First-principles data

Q: What does r2SCAN give for BBr3Cl2Sc4 (C2/m, no. 12)?
A: The imaginary dielectric function ε2 (interband only) at 0.5 eV is 5.3, the imaginary dielectric function ε2 (interband only) at 0.75 eV is 0.73, the imaginary dielectric function ε2 (interband only) at 1 eV is 0.62, the imaginary dielectric function ε2 (interband only) at 1.25 eV is 0.60, the imaginary dielectric function ε2 (interband only) at 1.5 eV is 2.8 and the imaginary dielectric function ε2 (interband only) at 2 eV is 6.8.

Q: What does r2SCAN give for Al2CV3 (P4132, no. 213)?
A: The imaginary dielectric function ε2 (interband only) at 3 eV is 16 and the imaginary dielectric function ε2 (interband only) at 5 eV is 12.

Task: estimate the r2SCAN result for Ba2GaPd6Si (C2/m, no. 12).
Answer: imaginary dielectric function ε2 (interband only) at 3 eV 10 and imaginary dielectric function ε2 (interband only) at 5 eV 4.5

Q: What does r2SCAN give for Ta3Cu (Cmmm)?
A: The imaginary dielectric function ε2 (interband only) at 0.5 eV is 77, the imaginary dielectric function ε2 (interband only) at 0.75 eV is 67, the imaginary dielectric function ε2 (interband only) at 1 eV is 59, the imaginary dielectric function ε2 (interband only) at 1.25 eV is 48, the imaginary dielectric function ε2 (interband only) at 1.5 eV is 29 and the imaginary dielectric function ε2 (interband only) at 2 eV is 14.

Task: estimate the r2SCAN result for Mo2Ta5W5 (C2/m, no. 12).
Answer: imaginary dielectric function ε2 (interband only) at 0.5 eV 65, imaginary dielectric function ε2 (interband only) at 0.75 eV 57, imaginary dielectric function ε2 (interband only) at 1 eV 36, imaginary dielectric function ε2 (interband only) at 1.25 eV 31, imaginary dielectric function ε2 (interband only) at 1.5 eV 27 and imaginary dielectric function ε2 (interband only) at 2 eV 22

Task: estimate the r2SCAN result for B2Ir5Mg2Si (P4/mbm, no. 127).
Answer: imaginary dielectric function ε2 (interband only) at 3 eV 12 and imaginary dielectric function ε2 (interband only) at 5 eV 11

Task: estimate the r2SCAN result for Co3GaNb2 (P63/mmc, no. 194).
Answer: imaginary dielectric function ε2 (interband only) at 0.5 eV 88, imaginary dielectric function ε2 (interband only) at 0.75 eV 50, imaginary dielectric function ε2 (interband only) at 1 eV 45, imaginary dielectric function ε2 (interband only) at 1.25 eV 44, imaginary dielectric function ε2 (interband only) at 1.5 eV 36 and imaginary dielectric function ε2 (interband only) at 2 eV 27

Task: estimate the r2SCAN result for BaIn3Pt (I4mm, no. 107).
Answer: imaginary dielectric function ε2 (interband only) at 3 eV 9.7 and imaginary dielectric function ε2 (interband only) at 5 eV 6.2